Calculated properties

crystal	system	theory	remark	core-electron binding energy shift ΔCEBE of In 3d from the In mean in the defect-free film [eV]
amorphous indium gallium zinc oxide with an atomic ratio of In:Ga:Zn = 3:1:2	In atom (neighbours O at 2.02, 2.10, 2.18 and 2.49 Å; H at 1.70 Å; nearest metal In at 3.19 Å; 1.7 Å from the defect) at an O vacancy with one H 2.3 Å away (charge -1; as H on metal; the missing O was bonded to 3 In and 1 Ga; the metals nearest to the vacant site are Ga at 1.8 Å, In at 2.1 Å, In at 2.3 Å, In at 2.7 Å and Zn at 3.0 Å)	LAK ΔSCF on r2SCAN geometries	not checked against measurements; a learned potential made the glass; the structure isn't a minimum in HSE06; it may ionize in a larger cell; metals trap two of the electrons, and in HSE06 such forms are almost never as stable as charge +1; without the cell's charged background, about 0.2 eV higher per unit of positive charge	-0.09
a-InZnO (In:Zn = 2:1)	In atom (with a share of the trapped electrons; neighbours O at 2.14, 2.15 and 2.22 Å; nearest metal Zn at 2.69 Å; 3.23 Å from the defect) at an O vacancy holding one H (charge -1; as H on metal; the missing O was bonded to 2 In and 2 Zn; nearest metals Zn at 2.1 Å, Zn at 2.2 Å, In at 2.5 Å, In at 2.5 Å and In at 3.2 Å)	LAK ΔSCF on r2SCAN geometries	not checked against measurements; a learned potential made the glass; the structure isn't a minimum in HSE06; it may ionize in a larger cell; metals trap two of the electrons, and in HSE06 such forms are almost never as stable as charge +1; includes a lasting rearrangement of the glass; without the cell's charged background, about 0.2 eV higher per unit of positive charge	-0.21
am-In2O3	In atom (with a share of the trapped electrons; neighbours O at 2.14, 2.17 and 2.18 Å; H at 2.08 Å; nearest metal In at 2.85 Å; 1.69 Å from the defect) at an O vacancy holding one H (charge -1; as H on metal; the missing O was bonded to 3 In; nearest metals In at 1.7 Å, In at 1.9 Å, In at 2.2 Å, In at 3.3 Å and In at 3.7 Å)	LAK ΔSCF on r2SCAN geometries	not checked against measurements; a learned potential made the glass; the structure isn't a minimum in HSE06; it may ionize in a larger cell; metals trap two of the electrons, and in HSE06 such forms are almost never as stable as charge +1; without the cell's charged background, about 0.2 eV higher per unit of positive charge	-0.25
amorphous indium gallium zinc oxide with an atomic ratio of In:Ga:Zn = 3:1:1	In atom (neighbours O at 2.10, 2.11, 2.14 and 2.20 Å; H at 1.83 Å; nearest metal In at 3.18 Å; 1.83 Å from the defect) at an O vacancy holding one H (charge +1; as H on metal; the missing O was bonded to 3 In and 1 Zn; nearest metals In at 2.1 Å, In at 2.2 Å, Zn at 2.2 Å, In at 2.4 Å and Ga at 2.9 Å)	LAK ΔSCF on r2SCAN geometries	not checked against measurements; a learned potential made the glass; without the cell's charged background, about 0.2 eV higher per unit of positive charge	0.12